First-principles data

## TiZrTaSe6, tin replacing titanium in a sheet, on 1 of 4 sublattice sites
GGA-PBEsol results
workfunction: 5.1 eV

## SrAl2H2 (P-3m1), (11-20) facet, 9.0 Å thick
HSE results
remark: doubtful: it includes the strain energy of another functional's geometry
E_surf: 1.2 J/m²

## SC16 gallium arsenide, silicon replacing gallium, on 1 of 32 sublattice sites
r²SCAN results
a-axis length: 6.965 angstrom
mean dopant–neighbour distance over the 4 closest atoms: 2.427 angstrom
change in cell volume per atom: 0.142 %

## BaGaGeH (P3m1), (11-20) facet, 10.8 Å thick
r²SCAN results
EA: 2.9 eV

## Cs2CaClI3 (Immm), (010) facet, 12.1 Å thick
GGA-PBEsol results
ionization energy: 5.6 eV

## K4AgCl5 (I4), (100) facet, 19.1 Å thick
HSE results
EA: 1.7 eV

## SrInAlTe4 (P4/nbm), (100) facet, 8.2 Å thick
HSE results
average nearest-neighbor distance ⟨dNN⟩: 2.766 angstrom
slab thickness d between the centres of the outermost atoms: 7.286 angstrom
minimum distance between any two atoms: 2.621 angstrom

## Ga5P3Sb2 (Imm2), germanium replacing phosphorus (site 1 of 2), on 1 of 9 sublattice sites
HSE results
computed maximum gap around the Fermi energy: 0.761 eV
computed E_LUMO − E_HOMO: 0.000 eV

## Sr2SiO4 (Fddd), (001) surface, 6.4 Å film
HSE results
E_surf: 0.7 J/m²

## HgZn5Se2Te4 (P3), bismuth replacing selenium (next to 4 Zn), 25% Bi substitution
r²SCAN results
a-axis length: 7.411 angstrom
lattice constant c: 7.127 angstrom
mean dopant–neighbour distance over the 4 closest atoms: 2.664 angstrom
change in cell volume per atom: 2.332 %

## Ti4CoAl3 (Cm), (010) surface, 4.5 Å film
LDA results
remark: doubtful: it includes the strain energy of another functional's geometry
E_surf: 2.3 J/m²

## KAcSeTe (R3m), bismuth replacing selenium, on 1 of 7 sublattice sites
DD-r²SCANH results
remark: doubtful
computed maximum gap around the Fermi energy: 1.369 eV

## L10 AuCu (P4/mmm), (101) facet, 15.5 Å thick
WC results
workfunction: 5.2 eV

## Mn2SSe2 (R-3m)
rVV10 results
computed Eg: 0.0 eV

## MoRu2Ni (Imm2), (100) facet, 4.1 Å thick
GGA-PBEsol results
remark: doubtful
density of states within about 0.2 eV of the Fermi energy: 1.330 states/eV per atom

## In4Ga3AlP8 (Pm), neutral antisite indium on the gallium sublattice (site 2 of 3), 32-atom supercell, referenced to the pure elements
HSE results
remark: doubtful: it includes the strain energy of another functional's geometry
E_f: 0.4 eV